At the r2SCAN meta-GGA level, orthorhombic tantalum titanium silicide (TaTiSi) (Cmcm, No. 63) shows a density of states within about 0.2 eV of the Fermi energy of 0.762 states/eV per atom, a direction-averaged Drude plasma frequency of 3.242 eV and a mean ρ0 × λ over crystal directions of 14.71 10⁻¹⁶ Ω m².
At the DFT (PBEsol) level, rhombohedral BaPt3 intermetallic (R-3m, No. 166) (remark: without LO-TO splitting) shows a highest-frequency Γ mode without LO–TO splitting of 169 cm⁻¹.
At the r2SCAN meta-GGA level, zinc-blende InP (F-43m) (+1.6% uniaxial strain along [110]) shows an E(ε) − E(0) of 1.856 meV/atom and a stress along the uniaxial loading direction (positive for tension) of 1.436 GPa.
According to optB88-vdW, CdSnAsSb (R3m) (on the lattice of ZnSnAsSb) has a density of states within about 0.2 eV of the Fermi energy of 0.086 states/eV per atom.
According to r2SCAN meta-GGA, rhombohedral potassium metaniobate has a lowest q = 0 optical phonon frequency ν_opt (minus sign if imaginary) of 187.0 cm⁻¹, an average lattice thermal conductivity at 300 K of 9.699 W/mK, a lattice thermal conductivity perpendicular to the c axis at 300 K of 10.12 W/mK, a lattice thermal conductivity in the c direction at 300 K of 8.848 W/mK and an isotropic average of the lattice thermal conductivity tensor at 300 K in the absence of isotopic disorder of 9.761 W/mK. Experimentally, KNbO3 (orthorhombic, Amm2) has a thermal conductivity of 4 W/(m K).
At the DFT (PBEsol) level, trigonal La2Ag2SiAl (P3m1, No. 156) shows a density of states within about 0.2 eV of the Fermi energy of 0.803 states/eV per atom, a Hill-averaged shear modulus GH of 29.32 GPa, an isotropic Young's modulus in the Voigt–Reuss–Hill (VRH) scheme of 77.40 GPa, an elastic tensor component C11 of 130.7 GPa, an elastic tensor component C12 of 66.10 GPa and an elastic tensor component C13 of 56.12 GPa.
According to HSE06 hybrid DFT, cubic rubidium potassium iridium bromide (Rb2KIrBr6) (Fm-3m, No. 225) has a computed band gap Eg of 3.1 eV.
At the r2SCAN meta-GGA level, chalcopyrite CuTlSe2 shows a K0 of 47 GPa.
According to HSE06 hybrid DFT, YMn2Si2 (I4/mmm) (on the lattice of ScMn2Si2) has a computed band gap Eg of 0.0 eV.
According to PET-OMAD-S (machine-learned potential), tetragonal TiAu4 intermetallic (I4/m, No. 87) (ε_biax = +0.8% in the (110) plane) (remark: without LO-TO splitting) has a highest-frequency Γ mode without LO–TO splitting of 196 cm⁻¹.
At the HSE06 hybrid DFT level, PdAu7 (Fm-3m) shows a ν_VRH of 0.434, a speed of sound (longitudinal, polycrystalline) of 3.124 km s⁻¹, a S-wave velocity of the polycrystalline material of 1.064 km s⁻¹ and a Debye temperature (elastic) of 139.5 K.
At the HSE06 hybrid DFT level, KTaAs2 (I-42d) (+0.8% biaxial strain in the (001) plane) shows a lowest q = 0 optical phonon frequency ν_opt (minus sign if imaginary) of 24.41 cm⁻¹.